Calculations on a Ga atom (bonded to 4 O; 3.98 Å from the defect) at an O vacancy holding one H (charge +1; as H on metal; the missing O was bonded to 1 In, 1 Ga and 1 Zn; nearest metals Ga at 1.8 Å, In at 2.1 Å, Zn at 2.3 Å, Ga at 3.1 Å and In at 3.7 Å) in amorphous In-Ga-Zn-O (In:Ga:Zn = 3:2:1) with r2SCAN meta-GGA (remark: such values missed their lab check; a learned potential made the glass) yield a NQCC C_Q for Ga-71 of -17.9 MHz and a η (EFG) of 0.75. Calculations on a Ga atom (bonded to 4 O; 3.88 Å from the defect) at an O vacancy (charge +2; the missing O was bonded to 2 Ga and 1 Zn; nearest metals Zn at 1.7 Å, Ga at 2.2 Å, Ga at 2.6 Å, Ga at 3.1 Å and Zn at 3.1 Å) in amorphous oxide of Ga and Zn in the atomic ratio 2:1 with LAK on r2SCAN geometries (remark: such values missed their lab check; a learned potential made the glass; includes a lasting rearrangement of the glass) yield a NQCC C_Q for Ga-71 of -5.0 MHz. With r2SCAN meta-GGA, we obtain for a Ga atom (bonded to 4 O; 2.39 Å from the defect) at interstitial H (charge -1; as H on metal; nearest metals Zn at 1.6 Å, Ga at 1.8 Å, Ga at 2.4 Å, Ga at 2.8 Å and Ga at 2.9 Å) in amorphous In-Ga-Zn-O (In:Ga:Zn = 1:4:1) (remark: such values missed their lab check; a learned potential made the glass; usually not the lowest form at this charge; includes a lasting rearrangement of the glass) a NQCC C_Q for Ga-71 of -6.6 MHz and a η (EFG) of 0.74. Calculations on a Ga atom (bonded to 4 O; 3.85 Å from the defect) at an O vacancy holding one H (charge -1; as H on metal; the missing O was bonded to 1 Ga and 2 Zn; nearest metals Zn at 1.4 Å, Ga at 1.6 Å, Zn at 2.3 Å, Zn at 3.2 Å and Zn at 3.3 Å) in amorphous oxide of Ga and Zn in the atomic ratio 1:2 with LAK on r2SCAN geometries (remark: such values missed their lab check; a learned potential made the glass; metals trap two of the electrons, and in HSE06 such forms are almost never as stable as charge +1) yield a NQCC C_Q for Ga-71 of -10.9 MHz. Calculations on a Ga atom (bonded to 4 O; to 5 O without the defect; 3.20 Å from the defect) at an O vacancy holding one H (charge -1; as H on metal; the missing O was bonded to 1 In, 1 Ga and 2 Zn; nearest metals Zn at 1.3 Å, Ga at 1.9 Å, Zn at 1.9 Å, In at 2.6 Å and Ga at 3.2 Å) in non-crystalline InGaZnO4 formed by cooling at 3 kelvin per picosecond with LAK on r2SCAN geometries (remark: such values missed their lab check; a learned potential made the glass; it may ionize in a larger cell; metals trap two of the electrons, and in HSE06 such forms are almost never as stable as charge +1) yield a NQCC C_Q for Ga-71 of -17.5 MHz. Calculations on a Ga atom (bonded to 4 O; 3.94 Å from the defect) at an O vacancy (charge +2; the missing O was bonded to 2 Ga and 1 Zn; nearest metals Ga at 1.6 Å, Ga at 2.0 Å, Zn at 2.4 Å, Ga at 3.3 Å and Zn at 3.3 Å) in amorphous In-Ga-Zn-O (In:Ga:Zn = 1:3:6) with r2SCAN meta-GGA (remark: such values missed their lab check; a learned potential made the glass; includes a lasting rearrangement of the glass; the sign means little, as η is near 1) yield a NQCC C_Q for Ga-71 of 14.2 MHz and a η (EFG) of 0.96. Calculations on a Ga atom (bonded to 4 O at 1.83 to 1.89 Å) in amorphous Ga-Zn oxide (Ga:Zn = 5:1) (defect-free, quenched sample 4) with LAK on r2SCAN geometries (remark: such values missed their lab check; a learned potential made the glass) yield a NQCC C_Q for Ga-71 of 18.2 MHz. With HSE06 on r2SCAN geometries, we obtain for a Ga atom (bonded to 5 O; 2.64 Å from the defect) at an O vacancy (charge 0; the missing O was bonded to 2 In and 2 Ga; nearest metals Ga at 1.3 Å, In at 1.9 Å, In at 2.2 Å, Ga at 2.6 Å and Ga at 3.6 Å) in amorphous oxide of In and Ga in the atomic ratio 1:1 (remark: such values missed their lab check; a learned potential made the glass) a NQCC C_Q for Ga-71 of 23.2 MHz. Calculations on a Ga atom (bonded to 4 O; 3.43 Å from the defect) at an O vacancy holding one H (charge +1; as H on metal; the missing O was bonded to 2 In and 2 Ga; nearest metals Ga at 1.9 Å, In at 2.3 Å, Ga at 2.4 Å, In at 2.5 Å and Ga at 3.4 Å) in amorphous oxide of In and Ga in the atomic ratio 3:1 with HSE06 on r2SCAN geometries (remark: such values missed their lab check; a learned potential made the glass; the structure isn't a minimum in HSE06; includes a lasting rearrangement of the glass) yield a NQCC C_Q for Ga-71 of 14.5 MHz. With r2SCAN with semicore states, we obtain for a Ga atom (bonded to 5 O at 1.85 to 2.02 Å) in amorphous In-Ga-Zn-O (In:Ga:Zn = 2:3:1) (defect-free, melt-quenched sample 8) (remark: such values missed their lab check; a learned potential made the glass) a NQCC C_Q for Ga-71 of -15.0 MHz. With LAK on r2SCAN geometries, we obtain for a Ga atom (bonded to 5 O; to 4 O without the defect; 2.34 Å from the defect) at interstitial H (charge -1; as a hydroxyl; nearest metals Ga at 2.3 Å, Ga at 2.4 Å, In at 2.5 Å, Ga at 2.6 Å and In at 2.9 Å) in amorphous In-Ga-Zn-O (In:Ga:Zn = 1:2:1) (remark: such values missed their lab check; a learned potential made the glass; metals trap two of the electrons, and in HSE06 such forms are almost never as stable as charge +1; includes a lasting rearrangement of the glass) a NQCC C_Q for Ga-71 of -24.2 MHz. With HSE06 on r2SCAN geometries, we obtain for a Ga atom (bonded to 4 O; 2.92 Å from the defect) at interstitial H (charge +1; as a hydroxyl; nearest metals Ga at 2.5 Å, In at 2.6 Å, In at 2.7 Å, Ga at 2.9 Å and Zn at 3.0 Å) in amorphous In-Ga-Zn oxide (In:Ga:Zn = 1:1:2) (remark: such values missed their lab check; a learned potential made the glass; the sign means little, as η is near 1) a NQCC C_Q for Ga-71 of -11.6 MHz. Calculations on a Ga atom (bonded to 4 O; 3.93 Å from the defect) at interstitial H (charge -1; as H on metal; nearest metals Zn at 1.7 Å, Ga at 1.8 Å, Zn at 3.1 Å, Zn at 3.2 Å and Ga at 3.2 Å) in amorphous oxide of Ga and Zn in the atomic ratio 1:1 with HSE06 on r2SCAN geometries (remark: such values missed their lab check; a learned potential made the glass; usually not the lowest form at this charge) yield a NQCC C_Q for Ga-71 of 24.3 MHz. With LAK on r2SCAN geometries, we obtain for a Ga atom (bonded to 4 O; 3.46 Å from the defect) at interstitial H (charge -1; as H on metal; nearest metals Ga at 1.5 Å, In at 2.3 Å, Ga at 2.3 Å, Ga at 3.5 Å and Ga at 3.5 Å) in amorphous In-Ga oxide (In:Ga = 1:5) (remark: such values missed their lab check; a learned potential made the glass; usually not the lowest form at this charge; includes a lasting rearrangement of the glass) a NQCC C_Q for Ga-71 of 17.9 MHz. With LAK on r2SCAN geometries, we obtain for a Ga atom (bonded to 5 O; 2.81 Å from the defect) at an O vacancy holding two H (charge 0; as two H on metals; the missing O was bonded to 1 In and 2 Ga; nearest metals Ga at 2.0 Å, Ga at 2.2 Å, In at 2.3 Å, Ga at 2.8 Å and Ga at 3.5 Å) in amorphous oxide of In and Ga in the atomic ratio 1:2 (remark: such values missed their lab check; a learned potential made the glass) a NQCC C_Q for Ga-71 of 10.7 MHz. Calculations on a Ga atom (bonded to 4 O at 1.82 to 1.86 Å) (the lower in coupling of 2 such) in amorphous Ga2O3 (defect-free, melt-quenched sample 8) with LAK on r2SCAN geometries (remark: such values missed their lab check; a learned potential made the glass) yield a NQCC C_Q for Ga-71 of -13.7 MHz.